compound  system  functional  remark  result
SiHCl$_3$ + SiCl$_2$ → SiHCl$_2$SiCl$_3$ (insertion, gas phase)  -  ωB97M-V//ωB97X-D3(BJ)  this method missed its lab check on activation energies  ΔH‡ (298 K, singlet path, vs. separated reactants) 52.9 kJ mol⁻¹
gas-phase reaction Hf(NEt2)4 + NH3 → Hf(NH2)(NEt2)3 + HNEt2  -  r2SCAN-D4//PBE0-D3(BJ)  not checked against measurements; the barrier from the reactants' complex may be much higher  apparent enthalpy barrier of the single step at 298 K, relative to infinitely separated reactants 9.1 kJ mol⁻¹
gas-phase reaction WF6 + HOSiH2OSiH2OH → W(OSiH2OSiH2OH)F5 + HF  path: proton relay through the neighboring OH; second reactant: a molecular model of a pair of neighbouring silanols; surface modeled: silica  r2SCAN-D4//ωB97X-D3(BJ)  not checked against measurements; the direct proton transfer may be lower  ΔH‡ (298 K, singlet path, vs. separated reactants) 38.1 kJ mol⁻¹
gas-phase reaction InH3 + H2O → InH2(OH) + H2  -  ωB97M-V//PBE0-D3(BJ)  not checked against measurements; the barrier from the reactants' complex may be much higher  apparent enthalpy barrier of the single step at 298 K, relative to infinitely separated reactants 50.3 kJ mol⁻¹; single-step Gibbs energy of the transition state relative to separated reactants at 298 K and 1 bar 88 kJ mol⁻¹; single-step Gibbs energy of the transition state relative to separated reactants at 500 K and 1 bar 114 kJ mol⁻¹; single-step Gibbs energy of the transition state relative to separated reactants at 700 K and 1 bar 139 kJ mol⁻¹